CdSnSbBi (R3m) by DFT-PBEsol -> density of states within about 0.2 eV of the Fermi energy 0.182 states/eV per atom, Fermi-surface average of vF 5.015 10⁵ m/s
Al₃V₃C₄O₄ (Pm), neutral vacancy on the vanadium sublattice (next to 2 C and 3 O), 28 atoms/cell by DFT-PBE -> density of states within about 0.4 eV of the Fermi energy 0.214 states/eV per atom, spin polarization ratio near the Fermi energy 46.03 %, total magnetic moment per cell 2.647 μ_B, max. atomic spin moment ms 0.840 μ_B
Bi3Sb3Se4Te5 (P1), S substituting for Se (site 3 of 4), 1 in 8 by optB88-vdW -> calculated energy gap between occupied and unoccupied states 0.120 eV
Cu2Sb-type MnAlGe (P4/nmm), (001) surface, 11.7 Å film by DFT (LDA) -> density of states within about 0.2 eV of the Fermi energy 0.709 states/eV per atom, spin polarization ratio near the Fermi energy -31.14 %, max. atomic spin moment ms 1.859 μ_B
PtSeTe (P3m1), Sb substitutional on Te, substituted fraction x = 1/9 by PBE+D3(BJ) -> a 3.921 Å, lattice parameter c 4.898 Å, average of the 3 shortest interatomic distances from the doping site 2.664 Å, per-atom volume change ΔV/V0 -0.139 %
C14 Be₂V (101̄0), 3.8-Å-thick slab by DFT-PBE -> density of states within about 0.2 eV of the Fermi energy 0.793 states/eV per atom
Sr₈Pt₃Au₅As₈ (Amm2) by MACE-MPA-0 (machine-learned potential) -> formation enthalpy -1.0 eV per atom
MoFe2B4 (Immm), neutral B vacancy (9-fold site), 35-atom cell by DFT-PBEsol -> maximum atomic displacement in the host lattice 0.089 Å
Mg₂Zn₂HF₇ (Cm) by PET-MAD-S 1.6 (machine-learned potential) -> volume 11 A^3/atom
ScGaAl2P4 (P4/mmm), (110) surface, 10.3 Å film by WC -> WF 4.7 eV
Sb₃GaSe₄Te₂ (Cm), two-dimensional (2D) nanosheet, 1 ML by rev-vdW-DF2 (remark: doubtful: the gap is so narrow that the bands may be crossed or inverted) -> calculated bandgap 0.1 eV
CdHgBe₂S₄ (112̄0) (P3m1), 9.3-Å-thick slab by HSE06@PBE -> calculated bandgap 2.6 eV